compound, case, theory, remark, "min. nonbonded d(Cl···Ge), Cl in adsorbate, Ge in surface [Å]", largest adsorption-induced change in Si-Cl bond length [Å]
"SiCl4 on bare germanium(111), (2×2) with adatoms and rest atoms", "non-dissociative adsorption, θ = 0.60 nm⁻²", r2SCAN+rVV10, "at best metastable, as a reacted form is lower in r2SCAN+rVV10", 3.79, 0.003